Calculated properties

When YAgS2 (yttrium silver sulfide) (space group P3m1) is calculated with r2SCAN, the cell volume per atom is 23.4 Å³/atom.
When the (100) surface of La-Ag-Sn compound La8AgSn2 (space group C2/m) (t_film = 9.4 Å) is calculated with r2SCAN, the mean NN distance is 3.208 Å, the vertical distance between the film's topmost and bottommost nuclei is 7.354 Å and the smallest interatomic separation is 3.146 Å.
When a (001)-oriented film of Ni8Ga2Sb (nickel gallium antimonide) (≈11-Å-thick layer with the outermost Ni substituted by Ru, indices in the ordered crystal's lattice basis) is calculated with PBEsol, the mean NN distance is 2.430 Å, the vertical height h between the lowest and highest atoms is 10.19 Å and the distance from a substituent to the closest unsubstituted atom of the slab is 2.452 Å.
We ran r2SCAN on HfSe4 (space group P4/mcc) and found that its calculated density is 6.607 g/cm3, its mean NN distance is 2.530 Å, its lattice parameter along the a axis is 5.994 Å, its lattice parameter c is 6.916 Å and its mean interatomic distance between selenium and its 3 nearest neighbouring atoms is 2.669 Å.
When the point defect F_O in SrCu7O12 (strontium copper oxide) (space group Im-3) (1 out of 24) is calculated with PBEsol, the mean density of states in a window of roughly ±0.4 eV centred on EF is 0.537 states/eV per atom.
When BiAuPtBaSb(010) (space group P2_1/m) (t_film = 9.6 Å) is calculated with HSE06, the vacuum work function is 3.77 eV.
We ran PBEsol on the point defect Pt_Pd in Hf-Pd-Ag compound Hf2PdAg3 (space group P4mm) (1 out of 4) and found that its mean density of states in a window of roughly ±0.4 eV centred on EF is 0.405 states/eV per atom.
We ran EAM (force field) on the (11-20) surface of Co-Pt-Ni compound CoPt2Ni3 (space group P3m1) (t_film = 6.6 Å) and found that its surface energy per unit area is 2.41 J m-2.